Computed values

We ran rVV10 on 1T-SnSe2 (applied [11-20]–[1-100] shear of +4.5%) (remark: without LO-TO splitting) and found that its ω_max(Γ) is 222 cm-1.
We ran PET-MAD-S 1.6 (machine-learned potential) on tetragonal Ti3Pt4 in #139 (-1.6% uniaxial strain parallel to [100]) (remark: without LO-TO splitting) and found that its ω_max(Γ) is 249 cm-1.
When cubic Mn2CoGe in #216 (+0.75% uniaxial strain parallel to [001]) is calculated with r2SCAN (remark: without LO-TO splitting), the ω_max(Γ) is 273 cm-1.
We ran r2SCAN on orthorhombic CuBiS2 in #62 (-0.8% uniaxial strain parallel to [001]) (remark: without LO-TO splitting) and found that its ω_max(Γ) is 321 cm-1.
We ran PBEsol on monoclinic ordered CuInS1.5Te0.5 in #5 (applied [100]–[010] shear of +1.2%) (remark: without LO-TO splitting) and found that its ω_max(Γ) is 302 cm-1.
We ran r2SCAN on rhombohedral ordered Si0.5Ge0.3Sn0.2 in #160 (under 4 GPa) (remark: without LO-TO splitting) and found that its ω_max(Γ) is 501 cm-1.
When tetragonal RuRh2Pt in #119 (+1.5% uniaxial strain parallel to [001]) is calculated with PBEsol (remark: without LO-TO splitting), the ω_max(Γ) is 214 cm-1.
We ran PBEsol on tetragonal BeZnGeTe4 in #82 (remark: without LO-TO splitting) and found that its ω_max(Γ) is 458 cm-1.